Computed values

clean RuAl(110), surface Ru atom (bonded to 6 Al and 4 Ru, and to C and Si of the adsorbate; 0.2 Å above the adsorbate-free surface's top heavy atom) beside reacted SiMe3Cl (split into C2H6Si (on Ru), CH3 (on Ru) and Cl (on Al and Ru)), adsorbed at a surface density of 1.00 × 10¹⁴ per cm² | RPBE ΔSCF on r2SCAN+rVV10 geometries (remark: its lab check passed, but had no case like this; other products may be lower) | ΔBE(Ru 3d5/2) vs. the substrate peak: 0.43 eV